DFT results

- a-Al₂O₃-coated SnO(001), Sn atom (bonded to 4 O at 2.06 to 2.14 Å and 1 Al at 2.66 Å; 1.9 Å from the defect's centre; 2.0 Å into the SnO from the interface) at a regular Sn-Al bond with added H (charge +1; 0.3 Å into the SnO from the interface) in a stack: HSE06 on HSE06+D3(BJ) geometries (remark: one small model of the interface; the passivant doesn't stay bonded at the defect; the named bond stays whole, and another breaks) ground-state intrinsic atomic orbital (IAO) charge on the tin atom 1.16 e